First-principles data

At the r2SCAN meta-GGA level, Fe replacing Mn (8-fold site) in La3Mn2O14Sb3 [R-3m, No. 166] (on 1 of 4 sublattice sites) (remark: doubtful: the run may have ended in a false, metastable or unconverged electronic or spin state) shows a substitutional energy of 2.07 eV.
According to HSE06 hybrid DFT, Ge substituting for In in InGa3 [P4mm] (1 in 8) has an average DOS within approximately ±0.4 eV of the Fermi level of 0.358 states/eV per atom.